the reaction Ta(N(CH3)2)3N* + H* → Ta(N(CH3)2)2N* + HN(CH3)2* on N-terminated ε-TaN(10-11) / harmonic transition-state theory on r2SCAN+rVV10//rev-vdW-DF2 (remark: the same calculation in rev-vdW-DF2 missed its lab check on barriers; a lower path, on which other bonds change too, may exist) / log10(k<sub>f</sub>/s⁻¹) at 200 °C, per site at unit coverages: -11.5 / log10(k<sub>f</sub>/s⁻¹) at 300 °C, per site at unit coverages: -7.1 / log10(k<sub>f</sub>/s⁻¹) at 400 °C, per site at unit coverages: -4.1 / log10 of the reverse rate constant in s⁻¹ at 300 °C, per site at unit coverages: -7.3
step Mo(CH<sub>2</sub>CHCH<sub>2</sub>)* + H* ⟶ CH<sub>3</sub>CHCH<sub>2</sub>* + Mo* on the Mo(111) slab / harmonic transition-state theory on r2SCAN+rVV10//rev-vdW-DF2 (remark: the same calculation in rev-vdW-DF2 missed its lab check on barriers; the saddle is only one stage's, and another may be higher; DFT didn't follow the whole path; the saddle is mainly another motion than the bond's breaking) / log10(k<sub>f</sub>/s⁻¹) at 200 °C, per site at unit coverages: -2.6 / log10(k<sub>f</sub>/s⁻¹) at 300 °C, per site at unit coverages: 0.3 / log10(k<sub>f</sub>/s⁻¹) at 400 °C, per site at unit coverages: 2.3 / log10 of the reverse rate constant in s⁻¹ at 300 °C, per site at unit coverages: 7.1
the reaction star-C4* → CCC* + C* on Al/Sc-terminated Al3Sc(111), star-C4: three bare carbon atoms around a fourth / harmonic transition-state theory on RPBE//rev-vdW-DF2 / log10(k<sub>f</sub>/s⁻¹) at 200 °C: -6.9 / log10(k<sub>f</sub>/s⁻¹) at 300 °C: -3.3 / log10(k<sub>f</sub>/s⁻¹) at 400 °C: -0.8
surface reaction SiH<sub>2</sub>F<sub>2</sub>* → SiHF<sub>2</sub>* + H* on the Ni-terminated δ-Ni<sub>2</sub>Si(100) surface (axes b < a < c) / harmonic transition-state theory on RPBE//rev-vdW-DF2 (remark: it probably has a faster way to split) / log10(k<sub>f</sub>/s⁻¹) at 200 °C: 13.0 / log10(k<sub>f</sub>/s⁻¹) at 300 °C: 13.1 / log10(k<sub>f</sub>/s⁻¹) at 400 °C: 13.1 / log10 of the reverse rate constant in s⁻¹ at 300 °C, per site at unit coverages: 12.6 / common logarithm of the reaction probability per molecule striking the surface from the gas at 300 °C: 0.0